Calculated properties

formula  symmetry  functional  c$_{13}$ [GPa]  c$_{33}$ [GPa]  c$_{44}$ [GPa]  highest spin magnetic moment among all atomic sites [μ_B]  isotropic Poisson ratio (VRH)  longitudinal wave speed c$_L$ in a polycrystal [km s⁻¹]
EuPtSn$_2$Si  No. 107  HSE  60.20  135.5  42.28  6.983  0.287  3.898